Task: estimate the HSE result for cubic AgBC$_{4}$N$_{4}$ (P$\bar{4}$3m).
Answer: calculated E$_{g}$^dir 6.166 eV